Computed values

## O vacancy in amorphous In–Ga–Zn–O with a cation ratio In:Ga:Zn of 5:1:3, 168-atom sample no. 2, Fermi level at the conduction band minimum, against ½O2
HSE06 (relaxed in HSE06) results
remark: a learned potential made the glass; not checked against measurements
formation energy at the most stable site (charge +2): 1.20 eV

## interstitial H in amorphous In-Ge oxide (In:Ge = 5:1), 155-atom sample no. 5, Fermi level at the conduction band minimum, against ½H2
DFT-r2SCAN results
remark: a learned potential made the glass; not checked against measurements
formation energy at the most stable site (charge +1): -1.62 eV
formation energy at the most stable site (charge -1, counting only the hydride at -1): 1.20 eV

## interstitial H in amorphous In2O3 (in cells of 150 atoms), 150-atom sample no. 4, Fermi level at the conduction band minimum, against ½H2
HSE06 (relaxed in HSE06) results
remark: a learned potential made the glass; not checked against measurements; includes a lasting rearrangement of the glass
formation energy at the most stable site (charge -1, as a hydroxyl beside two trapped electrons): 0.13 eV

## interstitial H in non-crystalline In-Si oxide of metal ratio In:Si = 5:1, 155-atom sample no. 6, Fermi level at the conduction band minimum, against ½H2
DFT-r2SCAN results
remark: a learned potential made the glass; not checked against measurements; includes a lasting rearrangement of the glass
formation energy at the most stable site (charge -1, as a hydroxyl beside two trapped electrons): -0.15 eV

## interstitial H in non-crystalline In-Sn oxide of metal ratio In:Sn = 9:1, 153-atom sample no. 4, Fermi level at the conduction band minimum, against ½H2
HSE06 (relaxed in HSE06) results
remark: a learned potential made the glass; not checked against measurements
formation energy at the most stable site (charge +1): -1.37 eV
formation energy at the most stable site (charge -1, counting only the hydride at -1): 1.26 eV

## O vacancy in amorphous In–Ga–Zn–O with a cation ratio In:Ga:Zn of 1:2:1, 171-atom sample no. 6, Fermi level at the conduction band minimum, against ½O2
HISS results
remark: a learned potential made the glass; not checked against measurements
formation energy at the most stable site (charge +2): 3.32 eV

## interstitial H in non-crystalline In-Mg oxide of metal ratio In:Mg = 5:1, 145-atom sample no. 6, Fermi level at the conduction band minimum, against ½H2
DFT-HSE06 results
remark: a learned potential made the glass; not checked against measurements
formation energy at the most stable site (charge +1): -1.67 eV
formation energy at the most stable site (charge -1, counting only the hydride at -1): 1.22 eV

## interstitial H in amorphous In-Ti oxide (In:Ti = 5:1), 155-atom sample no. 2, Fermi level at the conduction band minimum, against ½H2
HSE06 (relaxed in HSE06) results
remark: a learned potential made the glass; not checked against measurements
formation energy at the most stable site (charge +1): -1.33 eV
formation energy at the most stable site (charge -1, counting only the hydride at -1): 0.54 eV
formation energy at the most stable site (charge -1, as a hydroxyl beside two trapped electrons): -0.44 eV

## interstitial H in non-crystalline In-Zn oxide of metal ratio In:Zn = 1:2, 156-atom sample no. 6, Fermi level at the conduction band minimum, against ½H2
DFT-HSE06 results
remark: a learned potential made the glass; not checked against measurements; includes a lasting rearrangement of the glass
formation energy at the most stable site (charge -1, as a hydroxyl beside two trapped electrons): 0.61 eV